First-principles data

At the r2SCAN+rVV10 level, a surface Pd atom (bonded to 9 Pd, and to O of the adsorbate; level with the adsorbate-free surface's top heavy atom; one of 3 alike) beside the adsorbed product of the step H2O → OH* + H* (H2O dissociates at a bond to H) on pristine palladium (111) substrate (surface concentration Γ = 0.95 nm⁻²) (remark: the product may have lower forms) shows a shortest Pd–Pd bond length of 2.69 Å, a length of the longest palladium–palladium bond of 2.90 Å and a d(Pd–O_ads) of 2.16 Å.